Ti3Fe8Al (P3m1), Mg substitutional on Ti (Mg_Ti) (next to 1 Al, 12 Fe and 3 Ti), 1 of 9 replaced by r2SCAN (remark: doubtful) → cell parameter a 4.816 Å, lattice parameter c 7.839 Å, mean dopant-site bond length (CN = 16) 2.855 Å, ΔV_atom/V_atom 0.284 %
TaV2W3 (P4/mmm) by PBEsol → C33 386.7 GPa, C44 55.63 GPa, Poisson's ratio (Voigt–Reuss–Hill average) 0.377, polycrystalline longitudinal elastic wave velocity vl 4.793 km/s, polycrystalline transverse sound velocity 2.127 km/s, elastic Debye temperature θD 289.8 K